Computed values

TaMo intermetallic (P4/nmm, #129), (100) facet, 8.0 Å thick film by HSE12s -> density of states within about 0.2 eV of the Fermi energy 0.681 states/eV per atom
ZrGeSeTe3 (Cmc21), sheet, 1 layer by HISS+SOC -> electron affinity χ 3.6 eV
MgZrPtPd intermetallic (F-43m, #216), (110) facet, 9.2 Å thick film by rMS-RPBEl -> electron work function 3.8 eV
HfTiS2Se2 (Pm), neutral Se-on-S antisite (next to 2 Hf and 1 Ti), 24-atom cell by r2SCAN+D3(BJ) -> average outward displacement of the defect's nearest neighbors 0.022 angstrom, maximum atomic displacement in the host lattice 0.030 angstrom
HfFe4Ge2 (P42/mnm), (100) surface, 3.5 Å film by HSE12s -> density of states within about 0.2 eV of the Fermi energy 0.295 states/eV per atom, spin polarisation near the Fermi level -3.82 %, highest spin magnetic moment among all atomic sites 3.254 Bohr magnetons
thallium telluride (Tl<sub>5</sub>Te<sub>3</sub>) (I4/mcm, #140), Se<sub>Te</sub> (10-fold site), substituted fraction x = 1/12 by r²SCAN -> substitution energy 0.0 eV
Ca<sub>6</sub>PdAu<sub>5</sub> intermetallic (Cmmm, #65), (010) facet, 7.5 Å thick film by SevenNet-0 (machine-learned potential) -> γ<sub>surf</sub> 0.4 J/m²
HgC<sub>4</sub>N<sub>2</sub>H<sub>4</sub>Br<sub>2</sub> (C2/m, #12), (100) facet, 11.9 Å thick film by HSE12s -> electron affinity χ 3.4 eV
V<sub>2</sub>MoCr intermetallic (Fm-3m, #225), (110) facet, 6.3 Å thick film by GGA-PBEsol -> density of states within about 0.2 eV of the Fermi energy 1.304 states/eV per atom
TlHgGaF6 (P312) by HISS -> bulk modulus K 32 GPa
CaY<sub>3</sub>Pt<sub>8</sub> intermetallic (P3m1, #156), V<sub>Y</sub><sup>0</sup> (next to 12 Pt and 4 Y), supercell size: 36 atoms, reference: pure elements by HSE (remark: doubtful: it includes the strain energy of another functional's geometry) -> defect formation energy 2.5 eV
GeSSe (Pmm2, #25), ultrathin sheet, 2 monolayers by r2SCAN+D3(BJ) -> computed minimum vertical band gap 0.420 eV
YSc<sub>5</sub>Rh<sub>3</sub>Pd<sub>3</sub> intermetallic (Imm2, #44) by HSE -> volume 18 Å³/atom
MoGeSi (P4/nmm, #129), Ge<sub>Si</sub><sup>0</sup>, supercell size: 24 atoms, reference: pure elements by r²SCAN -> defect formation energy 0.8 eV
TeSeO4 (Ima2) by MS2 (remark: doubtful: it includes the strain energy of another functional's geometry) -> formation energy -1.0 eV per atom
tungsten platinum germanide (WPt<sub>2</sub>Ge<sub>3</sub>) (Pmc2<sub>1</sub>, #26) by HSE12s -> density of states within about 0.4 eV of the Fermi energy 0.181 states/eV per atom